Relaxed structures from a DFT study of Ni(CO)4 adsorbed on Al/Ni-terminated NiAl(110)

They can include metastable forms and reference structures, such as a clean host or a free molecule. Learned potentials proposed many of the starting structures, and made any amorphous part.

A slab (Al32C4Ni33O4), relaxed in rev-vdW-DF2 with the first 32 atoms held:
73
Lattice="9.9787 0 0 -3.3262 9.408 0 0 0 27.5" pbc="T T F"
Ni 0 0 6
Al 2.495 0 6
Ni 4.989 0 6
Al 7.484 0 6
Al -0.832 2.352 6
Ni 1.663 2.352 6
Al 4.158 2.352 6
Ni 6.652 2.352 6
Ni -1.663 4.704 6
Al 0.832 4.704 6
Ni 3.326 4.704 6
Al 5.821 4.704 6
Al -2.495 7.056 6
Ni 0 7.056 6
Al 2.495 7.056 6
Ni 4.989 7.056 6
Al 0.832 1.176 8.037
Ni 3.326 1.176 8.037
Al 5.821 1.176 8.037
Ni 8.316 1.176 8.037
Ni 0 3.528 8.037
Al 2.495 3.528 8.037
Ni 4.989 3.528 8.037
Al 7.484 3.528 8.037
Al -0.832 5.88 8.037
Ni 1.663 5.88 8.037
Al 4.158 5.88 8.037
Ni 6.653 5.88 8.037
Ni -1.663 8.232 8.037
Al 0.832 8.232 8.037
Ni 3.326 8.232 8.037
Al 5.821 8.232 8.037
Ni 5.018 0.007 10.011
Ni 6.655 2.322 10.011
Ni 1.656 2.386 10.011
Al 4.156 2.353 10.022
Al 9.145 2.355 10.042
Al 0.801 4.726 10.038
Ni 3.292 4.699 10.011
Al 2.491 7.057 10.042
Al 4.183 9.39 10.037
Al 2.507 0.022 10.052
Al 5.804 4.684 10.051
Ni 8.274 4.736 10.105
Ni 5.026 7.03 10.104
Ni -0.044 7.084 10.105
Al 7.481 7.058 10.148
Ni -3.29 9.382 10.104
Ni 8.327 1.122 11.97
Ni 3.372 1.248 11.956
Ni 4.937 3.461 11.956
Ni -0.018 3.589 11.972
Ni 1.599 5.878 11.972
Ni 3.38 8.239 11.97
Al 0.806 1.301 12.1
Al 7.503 3.409 12.102
Al 4.03 5.862 12.1
Al 0.949 8.255 12.102
Al 5.843 1.16 12.185
Al 2.466 3.549 12.185
Ni 6.475 5.638 12.185
Al -0.883 5.917 12.201
Al 5.862 8.203 12.196
Ni -1.495 8.48 12.185
C 6.221 5.293 13.928
C -1.266 8.824 13.934
Ni 7.466 7.071 14.022
O 5.844 4.765 14.904
O -0.892 9.364 14.906
C -1.331 6.229 15.106
C 6.248 7.919 15.063
O 5.547 8.406 15.829
O -0.65 5.746 15.893
